DFT results

PBEsol on HSE06 geometries run on monoclinic zirconium oxide, defect pair of substitutional Y on the Zr site and an O-site vacancy, charge 0, spin 1/2, on the O site with 3 Zr at a mean 2.09 Å, about C1 symmetry, nucleus: Y with 6 O at 2.16 to 2.29 Å, part of the defect, 4.08 Å from the atom with the most spin (remark: hardly checked against measurements for such a metal; the isotropic part lacks core polarization) finished: ⁸⁹Y Fermi contact coupling a_iso = -40.5 MHz, ⁸⁹Y uniaxial hyperfine constant (A∥ − a_iso)/2 = -3.89 MHz
HSE06 run on α-aluminium oxide (R-3c), defect pair of substitutional Y on the Al site and substitutional Y on the Al site, charge -1, spin 1/2, about C1 symmetry, nucleus: Y with 7 O at 2.09 to 3.02 Å, part of the defect, 3.25 Å from the atom with the most spin (remark: hardly checked against measurements for such a metal; the orbital term is left out, and may be large; the isotropic part lacks core polarization) finished: ⁸⁹Y Fermi contact coupling a_iso = -26.0 MHz, ⁸⁹Y uniaxial hyperfine constant (A∥ − a_iso)/2 = -3.23 MHz